Compound, Symmetry, Case, Functional, Result
Ni2InTe, Pbcm, -, PET-OMat-S (machine-learned potential), volume 17.9 Å³ per atom
SnS2, I4_1/amd, "Ru at the Sn position, substitution level 1/8", AM05, net spin moment of the cell 1.998 μB; largest spin moment on one atom 1.054 μB
CrNi4 (001) surface, I4/m, d_slab = 6.9 Å, r2SCAN meta-GGA, net moment 1.08 μB per atom
M-type LuTaO4, C2/c, "H at the O position (3-fold site), doped with 12.5% hydrogen", DFT (PBEsol), net spin moment of the cell 1 μB; largest spin moment on one atom 0.466 μB